First-principles data

Q: What does DFT (r2SCAN) give for Sc2CoGaGe (C2/m)?
A: The shortest bond length from Co to its first coordination sphere is 2.341 Å and the longest Co bond length in the first coordination shell is 2.522 Å.

Q: What does DFT-PBEsol give for Co$_{2}$Mn$_{13}$ (C2/m) (remark: doubtful)?
A: The shortest bond length from Co to its first coordination sphere is 2.419 Å and the longest Co bond length in the first coordination shell is 2.457 Å.

Task: estimate the hybrid DFT (HSE06) result for CoPSe (P2$_{1}$/c).
Answer: shortest bond length from Co to its first coordination sphere 2.213 Å and longest Co bond length in the first coordination shell 2.411 Å

Q: What does DFT-PBEsol give for AlCoFe$_{2}$Sc$_{2}$ (C2/m)?
A: The shortest bond length from Co to its first coordination sphere is 2.451 Å and the longest Co bond length in the first coordination shell is 2.469 Å.

Task: estimate the DFT-PBEsol result for CoFe (C2/m).
Answer: shortest bond length from Co to its first coordination sphere 2.380 Å and longest Co bond length in the first coordination shell 2.430 Å

Q: What does DFT (r2SCAN) give for CaCoF5 (C2/m)?
A: The shortest bond length from Co to its first coordination sphere is 1.829 Å and the longest Co bond length in the first coordination shell is 1.951 Å.

Q: What does DFT (r2SCAN) give for Co$_{6}$Rh (C2/m)?
A: The shortest bond length from Co to its first coordination sphere is 2.454 Å and the longest Co bond length in the first coordination shell is 2.601 Å.

Task: estimate the DFT-PBEsol result for PtCo$_{4}$Mn (P2/m).
Answer: shortest bond length from Co to its first coordination sphere 2.393 Å and longest Co bond length in the first coordination shell 2.626 Å

Q: What does DFT (r2SCAN) give for PtCo$_{3}$Fe (P2$_{1}$/m)?
A: The shortest bond length from Co to its first coordination sphere is 2.440 Å and the longest Co bond length in the first coordination shell is 2.862 Å.